Simulation summary

| Compound | Symmetry | System | Method | Remark | Result |
|---|---|---|---|---|---|
| SiF/Mo(110) | - | supercell area of 1.12 nm² | rev-vdW-DF2 | - | electron work function at a surface coverage of 8.9 nm⁻² 6.32 eV; mean net charge per adsorbate from Bader analysis, coverage 8.9 per nm² -0.14 e; electron work function at a surface coverage of 10.7 nm⁻² 6.40 eV; mean net charge per adsorbate from Bader analysis, coverage 10.7 per nm² -0.12 e; electron work function at a surface coverage of 12.5 nm⁻² 6.48 eV; mean net charge per adsorbate from Bader analysis, coverage 12.5 per nm² -0.11 e |
| lone Ag atom on free-standing graphene with a triangular tetravacancy (central C and its three neighbours missing) singly H-terminated at its 6 rim sites | - | adsorbed state, 74-atom supercell of the sheet | r2SCAN+rVV10 | - | work function of the face carrying the atom 3.99 eV |
| Ti adlayer on γ-TiAl (110), Al termination | - | supercell area of 1.37 nm² | rev-vdW-DF2 | the surface itself rearranges | electron work function at a surface coverage of 18.3 nm⁻² 3.60 eV |
| one Sn atom on suspended graphene with a H-saturated double vacancy, each of its 4 edge atoms bearing one H | - | adsorbed state, 74-atom supercell of the sheet | r2SCAN+rVV10 | - | work function of the face carrying the atom 3.97 eV |
| bare Ru(0001) | - | full inhibitor layer of benzaldehyde (bound by benzaldehyde → C7H5O* + ½ H2), 1.57 nm² cell, 2.5 molecules per nm² | r2SCAN+rVV10 | - | electron work function 3.82 eV |
| adlayer of dmap on Ni/Si-terminated NiSi(111) | - | 1.54 nm² cell, dmap: 1-dimethylamino-2-propoxide | rev-vdW-DF2 | - | electron work function at a surface coverage of 0.6 nm⁻² 3.84 eV; mean net charge per adsorbate from Bader analysis, coverage 0.6 per nm² -0.82 e; electron work function at a surface coverage of 1.3 nm⁻² 3.06 eV; mean net charge per adsorbate from Bader analysis, coverage 1.3 per nm² -0.85 e; electron work function at a surface coverage of 1.9 nm⁻² 2.56 eV; mean net charge per adsorbate from Bader analysis, coverage 1.9 per nm² -0.87 e |
| layer of Ti adatoms on the Al-terminated (110) surface of Al3Ti | - | supercell area of 1.4 nm² | rev-vdW-DF2 | lies above a mixture of thinner and denser layers in rev-vdW-DF2; the program warned about an electronic state | electron work function at a surface coverage of 2.9 nm⁻² 4.01 eV; mean net charge per adsorbate from Bader analysis, coverage 2.9 per nm² 0.40 e; electron work function at a surface coverage of 4.3 nm⁻² 3.82 eV; mean net charge per adsorbate from Bader analysis, coverage 4.3 per nm² 0.42 e; electron work function at a surface coverage of 11.4 nm⁻² 3.98 eV; electron work function at a surface coverage of 12.9 nm⁻² 3.92 eV |
| initially bare Cu(100), after adsorbing 11.8 N per nm² | - | 1.01 nm² cell | r2SCAN+rVV10 | the slab may be too thin; this method missed its lab check on level shifts | WF 4.62 eV; Δφ vs. the unmodified surface 0.03 eV |
| Ir(100) substrate with a pseudomorphic Pt coating | - | 1 ML coverage | r2SCAN+rVV10 | - | electron work function 5.63 eV; shortest bond from the contact layer to a substrate Ir atom 2.71 Å; first-layer Bader charge per atom -0.14 e; magnitude of the Hirshfeld spin moment per top-layer atom 0.00 μ_B; top-layer d-band center, ε_d − E_F -2.69 eV |
| Si/Ti-terminated (131) surface of C54-type TiSi2 with an adsorbed CH3O layer (lattice constants a < b < c) | - | supercell area of 1.11 nm² | rev-vdW-DF2 | - | electron work function at a surface coverage of 6.3 nm⁻² 3.26 eV; mean net charge per adsorbate from Bader analysis, coverage 6.3 per nm² -0.70 e; electron work function at a surface coverage of 9.0 nm⁻² 3.07 eV; mean net charge per adsorbate from Bader analysis, coverage 9.0 per nm² -0.68 e; electron work function at a surface coverage of 10.0 nm⁻² 2.89 eV; mean net charge per adsorbate from Bader analysis, coverage 10.0 per nm² -0.72 e |
| bare tungsten(110) | - | full inhibitor layer of pinacolborane (bound by HBpin → BC6H12O2* + ½ H2), 1.48 nm² slab cell, inhibitor loading 2.7 molecules/nm² | r2SCAN+rVV10 | this form may be reached only by further steps | electron work function 2.51 eV |
| rhodium aluminide (RhAl) | No. 221 | isolated 1.89 nm thick (110) slab, thickness of 9 atomic planes | RPBE on rescaled r2SCAN geometries | this method missed its lab check on elements' work functions | Φ 4.74 eV |